Simulation summary

* Zr₂SiAsSe₂ [Pmmm, orthorhombic], (001) facet: r2SCAN specific surface energy 0.6 J/m^2
* Ba₃BiO₅ [C2/m, monoclinic]: r2SCAN net magnetization 0.0 μ_B/atom
* KSc₆Zr₂N₉ [P3̄m1, trigonal], species: Fe Ti: r2SCAN energy released on reaction with solid Fe 0 eV per Fe atom, first-stage gravimetric Fe uptake capacity 0.0 %, energy given off on taking up solid Ti 3.13 eV per Ti atom, first-stage gravimetric Ti uptake capacity 7.0 %
* Be₂Ge₂As₃P [C2, monoclinic]: r2SCAN V/N 19 Å³ per atom